DFT results

When MgYScAl (space group F-43m) is calculated with r²SCAN-L, the DOS within ~0.4 eV of EF is 0.647 states/eV per atom.

We ran TASK on a 2D form of Mo3NbS4Se4 and found that its DOS within ~0.4 eV of EF is 0.269 states/eV per atom.

We ran PBEsol on Al2Fe6B (space group P-62m) and found that its DOS within ~0.4 eV of EF is 0.727 states/eV per atom, its near-EF spin polarization is -28.70 % and its highest spin moment of any atom is 2.218 μB.

We ran LDA on a neutral Cu interstitial in Ag3Cu (space group P4/nmm) (32-atom cell) and found that its DOS within ~0.4 eV of EF is 0.273 states/eV per atom.